Computed values

r2SCAN+rVV10 run on a free-standing (110) film of 8 cation layers cut from polar orthorhombic (Pca21) HfO2, polar axis c, with 1 H2O taken up on each face per 36 Å² cell (remark: not checked against measurements) finished: cation interlayer relaxation Δd_1,2 vs. bulk (counted from the surface inward, top and bottom averaged) = -7.9 %, cation interlayer relaxation Δd_2,3 vs. bulk (counted from the surface inward, top and bottom averaged) = 3.5 %, cation interlayer relaxation Δd_3,4 vs. bulk (counted from the surface inward, top and bottom averaged) = -2.0 %, cation interlayer relaxation Δd_4,5 vs. bulk (counted from the surface inward, top and bottom averaged) = 1.1 %
r2SCAN+rVV10 run on substrate-free Hf0.5Zr0.5O2 film with a thickness of 3 cation layers, cut parallel to the (111) plane of the polar Pca21 crystal, polar axis c, Hf and Zr in alternate planes, in-plane lattice relaxed, with areas as cut, bare (remark: this method missed its lab check) finished: interlayer relaxation between cation layers 1 and 2 relative to the bulk (numbered from the positive polar surface) = 2.7 %, interlayer relaxation between cation layers 2 and 3 relative to the bulk (numbered from the positive polar surface) = 2.7 %
r2SCAN+rVV10 run on free-standing wurtzite (P6_3mc) GaN(11-20) slab with 10 cation layers, 1 H2O adsorbed on each surface per 29 Å² cell (remark: not checked against measurements) finished: cation interlayer relaxation Δd_1,2 vs. bulk (counted from the surface inward, top and bottom averaged) = -6.2 %, cation interlayer relaxation Δd_2,3 vs. bulk (counted from the surface inward, top and bottom averaged) = 1.8 %, cation interlayer relaxation Δd_3,4 vs. bulk (counted from the surface inward, top and bottom averaged) = -0.8 %, cation interlayer relaxation Δd_4,5 vs. bulk (counted from the surface inward, top and bottom averaged) = 0.2 %, cation interlayer relaxation Δd_5,6 vs. bulk (counted from the surface inward, top and bottom averaged) = -0.2 %
r2SCAN+rVV10 run on unsupported orthorhombic TiO2(001) film (α-PbO2 type, Pbcn, 7 cation layers), Miller indices referred to a 4.5 × 5.5 × 4.9 Å cell, clean surface (remark: this method missed its lab check) finished: cation interlayer relaxation Δd_1,2 vs. bulk (counted from the surface inward, top and bottom averaged) = -3.1 %, cation interlayer relaxation Δd_2,3 vs. bulk (counted from the surface inward, top and bottom averaged) = 1.7 %, cation interlayer relaxation Δd_3,4 vs. bulk (counted from the surface inward, top and bottom averaged) = -0.5 %
r2SCAN+rVV10 run on substrate-free ZrO2 film with a thickness of 8 cation layers, cut parallel to the (011) plane of the polar Pca21 crystal, polar along c, each face carrying 2 × 2 F in place of 2 O per 38 Å² (remark: not checked against measurements; it may have no barrier to the lower form; only metastable) finished: interlayer relaxation between cation layers 1 and 2 relative to the bulk (numbered from the positive polar surface) = -6.0 %, interlayer relaxation between cation layers 2 and 3 relative to the bulk (numbered from the positive polar surface) = 2.7 %, interlayer relaxation between cation layers 3 and 4 relative to the bulk (numbered from the positive polar surface) = 0.4 %, interlayer relaxation between cation layers 4 and 5 relative to the bulk (numbered from the positive polar surface) = 1.2 %, interlayer relaxation between cation layers 5 and 6 relative to the bulk (numbered from the positive polar surface) = 0.2 %, interlayer relaxation between cation layers 6 and 7 relative to the bulk (numbered from the positive polar surface) = 0.5 %
r2SCAN+rVV10 run on substrate-free film of 10 cation planes cut parallel to (110) from a halite-type MgO crystal (Fm-3m), 2×2 surface unit cell, area 50 Å², HF adsorbed on both sides, 5 on each (remark: not checked against measurements) finished: cation interlayer relaxation Δd_1,2 vs. bulk (counted from the surface inward, top and bottom averaged) = 9.0 %, cation interlayer relaxation Δd_2,3 vs. bulk (counted from the surface inward, top and bottom averaged) = -3.0 %, cation interlayer relaxation Δd_3,4 vs. bulk (counted from the surface inward, top and bottom averaged) = 1.4 %, cation interlayer relaxation Δd_4,5 vs. bulk (counted from the surface inward, top and bottom averaged) = -0.7 %, cation interlayer relaxation Δd_5,6 vs. bulk (counted from the surface inward, top and bottom averaged) = 0.6 %
r2SCAN+rVV10 run on a free-standing (0001) film of 6 cation layers cut from wurtzite (P63mc) AlN, 2×2 cell, with 4 × (Cl⁻ added on the positive face and H⁺ added on the negative face) per 33 Å² cell (remark: not checked against measurements) finished: interlayer relaxation between cation layers 1 and 2 relative to the bulk (numbered from the positive polar surface) = 3.7 %, interlayer relaxation between cation layers 2 and 3 relative to the bulk (numbered from the positive polar surface) = 1.4 %, interlayer relaxation between cation layers 3 and 4 relative to the bulk (numbered from the positive polar surface) = 1.4 %, interlayer relaxation between cation layers 4 and 5 relative to the bulk (numbered from the positive polar surface) = 1.4 %, interlayer relaxation between cation layers 5 and 6 relative to the bulk (numbered from the positive polar surface) = 1.7 %
r2SCAN+rVV10 run on free-standing wurtzite (P6_3mc) ZnO(10-10) slab with 6 cation layers, ε_∥ = -2% (biaxial), no surface passivation (remark: this method missed its lab check) finished: cation interlayer relaxation Δd_1,2 vs. bulk (counted from the surface inward, top and bottom averaged) = -3.1 %, cation interlayer relaxation Δd_2,3 vs. bulk (counted from the surface inward, top and bottom averaged) = -0.5 %, cation interlayer relaxation Δd_3,4 vs. bulk (counted from the surface inward, top and bottom averaged) = -0.2 %
r2SCAN+rVV10 run on β-Ga2O3(001) slab in vacuum (6 cation layers, bulk space group C2/m), hkl for a 12.2 × 3.0 × 5.8 Å cell, ε_biax = -2%, bare (remark: this method missed its lab check) finished: cation interlayer relaxation Δd_1,2 vs. bulk (counted from the surface inward, top and bottom averaged) = 4.9 %, cation interlayer relaxation Δd_2,3 vs. bulk (counted from the surface inward, top and bottom averaged) = -0.6 %, cation interlayer relaxation Δd_3,4 vs. bulk (counted from the surface inward, top and bottom averaged) = 0.6 %
r2SCAN+rVV10 run on free-standing θ-Al2O3(100) slab (C2/m) with 6 cation layers, indexed using lattice parameters 11.8, 2.9 and 5.6 Å, 2×1 simulation cell, 2 HCl per 33 Å² added to each of the two surfaces (remark: not checked against measurements) finished: cation interlayer relaxation Δd_1,2 vs. bulk (counted from the surface inward, top and bottom averaged) = 0.4 %, cation interlayer relaxation Δd_2,3 vs. bulk (counted from the surface inward, top and bottom averaged) = 0.0 %, cation interlayer relaxation Δd_3,4 vs. bulk (counted from the surface inward, top and bottom averaged) = 0.0 %